{"formula": "cubic Laves phase Mg2Gd", "xc": "r2SCAN", "average Gd Bader charge [e]": 0.72, "average Mg Bader charge [e]": -0.36}
{"formula": "K2Pb3C3O9F2", "sg": "P6_3/mmc", "xc": "r2SCAN+rVV10", "average K Bader charge [e]": 0.89, "average Pb Bader charge [e]": 1.50, "average C Bader charge [e]": 2.33, "average O Bader charge [e]": -1.30, "average F Bader charge [e]": -0.80}